Ti2Sn3S5Se5 [Cm], +3% biaxial strain in the (001) plane by r2SCAN+D3(BJ) → longest Ti bond length in the first coordination shell 2.771 angstrom, strain perpendicular to the (001) plane -2.468 %
ordered Zr0.5Ti0.5Si [Pmm2], at 9 GPa by r²SCAN → longest Ti bond length in the first coordination shell 3.037 angstrom, relative change in volume ΔV/V0 -7.749 %
TiRh2Al5 [Cm], -0.8% uniaxial strain along [001] by r²SCAN → longest Ti bond length in the first coordination shell 3.368 angstrom, average transverse strain 0.291 %